When rhombohedral HgZn4STe4 [R3m] (+1% axial strain in the [1-100] direction) is calculated with PBEsol (remark: without LO-TO splitting), the top optical phonon is 301 cm-1.
We ran PET-MAD-S 1.6 (machine-learned potential) on tetragonal Mo2Cu [I4/mmm] (remark: without LO-TO splitting) and found that its top optical phonon is 274 cm-1.
When tetragonal GaTiO [P4/nmm] is calculated with MACE-MPA-0 (machine-learned potential) (remark: without LO-TO splitting), the top optical phonon is 644 cm-1.
We ran PET-OMat-S (machine-learned potential) on ZrNbC [P-62m] (remark: without LO-TO splitting) and found that its top optical phonon is 452 cm-1.
We ran MACE-MPA-0 (machine-learned potential) on orthorhombic CdTa2O6 [Imm2] (remark: without LO-TO splitting) and found that its top optical phonon is 890 cm-1.
When monoclinic Pt2S3Se [Pm] (lattice parameters set to Sn2S3Se values) is calculated with r2SCAN+rVV10 (remark: without LO-TO splitting), the top optical phonon is 324 cm-1.
We ran r2SCAN+D3(BJ) on rhombohedral Si3H12GaN [R3m] (remark: without LO-TO splitting) and found that its top optical phonon is 2287 cm-1.
When CrB-type YSi [Cmcm] (-1.6% axial strain in the [100] direction) is calculated with PET-OMat-S (machine-learned potential) (remark: without LO-TO splitting), the top optical phonon is 329 cm-1.
When ZrIrRhIn [I-4m2] is calculated with PBEsol (remark: without LO-TO splitting), the top optical phonon is 215 cm-1.
We ran PBEsol on tetragonal ScPt2Zn [P4/mmm] (remark: without LO-TO splitting) and found that its top optical phonon is 296 cm-1.
When orthorhombic TaNi2Cu [Pmmm] (lattice parameters set to TaPt2Cu values) is calculated with MACE-MPA-0 (machine-learned potential) (remark: without LO-TO splitting), the top optical phonon is 143 cm-1.
We ran r2SCAN+D3(BJ) on monoclinic C2CdN2S2 [P21/c] (remark: without LO-TO splitting) and found that its top optical phonon is 2174 cm-1.
When orthorhombic Mn3Ga2Al [Cmmm] is calculated with PBEsol (remark: without LO-TO splitting), the top optical phonon is 337 cm-1.
When hexagonal NbB2 is calculated with PBEsol (remark: without LO-TO splitting), the top optical phonon is 816 cm-1.
We ran HISS on CaYC4 [Cmmm] (remark: without LO-TO splitting) and found that its top optical phonon is 1928 cm-1.
When rhombohedral CdHgSeTe [R3m] is calculated with LDA (remark: without LO-TO splitting), the top optical phonon is 180 cm-1.
We ran HISS on cubic Ti4C3N [Pm-3m] (remark: without LO-TO splitting) and found that its top optical phonon is 647 cm-1.
When tetragonal BaScGeF [P4/nmm] (lattice parameters set to BaAlGeF values) is calculated with r2SCAN (remark: without LO-TO splitting), the top optical phonon is 301 cm-1.
We ran optPBE-vdW on tetragonal Ti2VRh [P4/mmm] (remark: without LO-TO splitting) and found that its top optical phonon is 289 cm-1.
When triclinic Cu2CdGeSe2S2 [P1] is calculated with PBEsol (remark: without LO-TO splitting), the top optical phonon is 336 cm-1.
We ran PET-OMAD-S (machine-learned potential) on TiPtSi [F-43m] (remark: without LO-TO splitting) and found that its top optical phonon is 301 cm-1.
When monoclinic Sr4MgCdP2As2 [Pm] is calculated with HSE06 (remark: without LO-TO splitting), the top optical phonon is 325 cm-1.
We ran PBEsol on HfMoGe2 [Imm2] (remark: without LO-TO splitting) and found that its top optical phonon is 276 cm-1.
When monoclinic Sr5MgO6 [C2/m] ((100) in-plane biaxial strain of +1%) is calculated with PBEsol (remark: without LO-TO splitting), the top optical phonon is 446 cm-1.